Simulation summary

When ordered InAs₀.₂Sb₀.₈ (#166) is calculated with HSE06 hybrid DFT, the density of states within about 0.2 eV of the Fermi level is 0.527 states/eV per atom. When a (110) slab of rock-salt tin arsenide (#225) (16.2 Å film) is calculated with DFT-LDA, the density of states within about 0.2 eV of the Fermi level is 0.433 states/eV per atom. When a (110) slab of Hf₂Nb₂Zn (#139) (4.7 Å film) is calculated with optPBE-vdW, the density of states within about 0.2 eV of the Fermi level is 1.184 states/eV per atom. We ran DFT (PBEsol) on TaNbInC (P-6m2) and found that its density of states within about 0.2 eV of the Fermi level is 0.414 states/eV per atom, its shear modulus (Hill average) is 109.7 GPa, its Young's modulus (Hill average) is 273.4 GPa, its elastic constant C11 is 322.8 GPa, its elastic constant C12 is 88.27 GPa and its elastic constant C13 is 124.3 GPa. When a (110) slab of Nb₁₀C₇ (#12) (9.7 Å film) is calculated with HSE06 hybrid DFT, the density of states within about 0.2 eV of the Fermi level is 0.365 states/eV per atom. When a (010) slab of Sc₄CN (#12) (9.7 Å film) is calculated with r2SCAN meta-GGA, the density of states within about 0.2 eV of the Fermi level is 0.766 states/eV per atom. We ran HSE06 hybrid DFT on a (110) slab of Hf₄NbC₂N₃ (#107) (4.5 Å film) and found that its density of states within about 0.2 eV of the Fermi level is 0.377 states/eV per atom. We ran HSE06 hybrid DFT on a (0001) slab of IrPt₃Sb₈ (#148) (7.5 Å film) and found that its density of states within about 0.2 eV of the Fermi level is 0.451 states/eV per atom. We ran r²SCAN+rVV10 on a (110) slab of RhNi₃Al₄ (#123) (10.2 Å film) and found that its density of states within about 0.2 eV of the Fermi level is 0.489 states/eV per atom. When a (110) film of Sc2RuSn (about 9 Å thick (on the ordered crystal's own axes), with Ni for the outermost Ru) is calculated with DFT (PBEsol), the density of states within about 0.2 eV of the Fermi level is 0.727 states/eV per atom. When the (110) surface of Ti2CrCo (Fm-3m) (6.3 Å film) is calculated with DFT (PBEsol), the density of states within about 0.2 eV of the Fermi level is 1.091 states/eV per atom, the spin polarisation near the Fermi level is -29.29 % and the largest spin moment on one atom is 2.343 μB. We ran WC on Ta₄In (#87) and found that its density of states within about 0.2 eV of the Fermi level is 0.764 states/eV per atom. When a (100) slab of Ta₅Ru (#12) (9.7 Å film) is calculated with r2SCAN meta-GGA, the density of states within about 0.2 eV of the Fermi level is 0.900 states/eV per atom. When the (010) surface of YZr5N6 (C2/m) (14.6 Å film) is calculated with HSE06 hybrid DFT, the density of states within about 0.2 eV of the Fermi level is 0.258 states/eV per atom. We ran BEEF-vdW on a (010) slab of Al₂Cu (#11) (7.0 Å film) (remark: doubtful) and found that its density of states within about 0.2 eV of the Fermi level is 0.296 states/eV per atom. When ScAlGe (#129) is calculated with DFT (PBEsol), the density of states within about 0.2 eV of the Fermi level is 0.525 states/eV per atom.